Computed values

intermetallic Fe3CoAl4 (space group I4/mmm) by r2SCAN meta-GGA -> avg. imaginary dielectric constant from band-to-band transitions (800–2500 nm) 41.1, mean absorption cross section per unit volume of a small sphere in water at wavelengths from 700 to 1350 nm 5.4 μm² per μm³, mean absorption cross section per unit volume of a small sphere in water at wavelengths from 400 to 700 nm 19.1 μm² per μm³
pentamagnesium digallide (space group Ibam) by r2SCAN meta-GGA -> avg. imaginary dielectric constant from band-to-band transitions (800–2500 nm) 36.7, mean absorption cross section per unit volume of a small sphere in water at wavelengths from 700 to 1350 nm 2.5 μm² per μm³, mean absorption cross section per unit volume of a small sphere in water at wavelengths from 400 to 700 nm 7.3 μm² per μm³
intermetallic Sc5Rh2In4 (space group Pbam) by r2SCAN meta-GGA -> avg. imaginary dielectric constant from band-to-band transitions (800–2500 nm) 35.4, mean absorption cross section per unit volume of a small sphere in water at wavelengths from 700 to 1350 nm 6.3 μm² per μm³, mean absorption cross section per unit volume of a small sphere in water at wavelengths from 400 to 700 nm 15.6 μm² per μm³
intermetallic PrIr3Be2 (space group P6/mmm) by r2SCAN meta-GGA -> avg. imaginary dielectric constant from band-to-band transitions (800–2500 nm) 53.5, mean absorption cross section per unit volume of a small sphere in water at wavelengths from 700 to 1350 nm 2.5 μm² per μm³, mean absorption cross section per unit volume of a small sphere in water at wavelengths from 400 to 700 nm 20.4 μm² per μm³